Computed values

PBEsol run on SnSi2 (Cm), Ga substitutional on Sn (site 3 of 4), 1/12 substitution finished: computed energy separation between the highest filled and lowest empty states = 0.000 eV